A neutral Si monovacancy (next to 4 Si) in monoclinic GeSi3 (space group P2/m) (32 atoms per supercell) was studied in PBEsol, where its calculated energy gap between occupied and unoccupied states equals 0.000 eV. A (001) slab of monoclinic FePdSi2 (space group P21) (14.0 Å slab) was studied in PBE (remark: doubtful), where its surface energy γ equals 1.55 J m-2. The (100) surface of NaN3 (space group C2/m) (14.8 Å film) was studied in PBEsol, where its surface energy γ equals 0.15 J m-2. Within PBEsol, SnPbTe2 (space group P4/mmm) (remark: doubtful: the cell and its end members may not have kept one structure) is found to have an enthalpy of mixing ΔH_mix from the Fm-3m end members SnTe and PbTe of 6.980 meV atom⁻¹.